{"formula": "amorphous Ga-Zn-O with Ga:Zn = 2:1", "case": "O atom (bonded to 2 Ga and 1 Zn at 1.83 to 1.95 Å), defect-free, quenched sample 1", "xc": "HSE06 on r²SCAN geometries", "remark": "such values missed their lab check; a learned potential made the glass", "quadrupole coupling C_Q of ¹⁷O [MHz]": 5.70}